[RPBE on rescaled r2SCAN geometries] ruthenium monosilicide (RuSi) (Pm-3m), V_Ru–Br complex, Br with 8 Si and 4 Ru neighbors (remark: not checked against measurements; the small cell strains the interstitial, raising its energy): binding energy of interstitial bromine to the vacancy excluding ZPE (positive for attraction) = 4.84 eV, energy released when the vacancy captures an interstitial Br atom (positive if exothermic, with r²SCAN zero-point correction) = 4.85 eV
[DFT-r2SCAN] rhodium monosilicide (RhSi) (Pnma), Ga substitutional on Rh (Ga_Rh), chemical-potential range limited by precipitation of the pure elements or by vacancies forming spontaneously, without other compounds as competing phases (remark: not checked against measurements): heat of solution of bulk gallium at the Rh-rich limit = 2.40 eV, heat of solution of bulk gallium at the Si-rich limit = 0.70 eV
[DFT-r2SCAN] amorphous In-Ga-Zn oxide (In:Ga:Zn = 1:1:4), Ga atom (bonded to 4 O; 2.56 Å from the defect) at interstitial H (charge +1; as a hydroxyl; nearest metals Zn at 2.3 Å, Ga at 2.6 Å, Ga at 2.7 Å, In at 2.9 Å and Zn at 2.9 Å) (remark: such values missed their lab check; a learned potential made the glass): ⁷¹Ga NMR quadrupolar coupling parameter C_Q = -8.1 MHz, electric-field-gradient (EFG) asymmetry η = 0.66
[DFT-PBEsol] Pca2_1 ZrO2:(Y,Si) with 12.5% Y and 6.25% Si on the cation sublattice and 3.12% charge-compensating V_O on the O sublattice, fully relaxed, one Zr26Y4Si2O62 special quasirandom structure (SQS), single-domain, x_1 along the long axis and x_3 along P, with P referenced to fluorite (remark: not checked against measurements): C44 = 52 GPa, C55 = 55 GPa, C66 = 82 GPa